Calculated properties

At the RPBE//rev-vdW-DF2 level, Rh(C2H4)2Cp adsorbed on Rh(211) (remark: the same calculation in rev-vdW-DF2 missed its lab check; some starts fell apart, so it may be short-lived) shows a formation energy (against Rh(C2H4)2Cp(g)) of -0.26 eV and a formation energy relative to Rh(s), CH$_{4}$(g) and H$_{2}$(g) of 11.09 eV.
At the HSE06 (relaxed in HSE06) level, fluorine interstitial (F_i) in amorphous In-Zn oxide with In:Zn = 5:1 (site occupied as fluoride at defect charge -1, In cations 2.12, 2.19 and 2.35 Å from F, electron chemical potential at the CBM, ½F$_{2}$ reference state) (remark: a learned potential made the glass; not checked against measurements; one site in one model) shows a formation energy of the defect in the -1 charge state of -3.17 eV.